PBE predicts that orthorhombic KScTi2O6 (Amm2) has a volume per atom of 12.3 Å3/atom.
PBEsol predicts that orthorhombic CsRbSnBrI5 (Imm2) has a volume per atom of 41.2 Å3/atom.